First-principles data

crystal  symmetry  theory  formation energy [eV per atom]
ZnInGaSe4 (zinc indium gallium selenide)  I-4, no. 82  r2SCANh  -0.80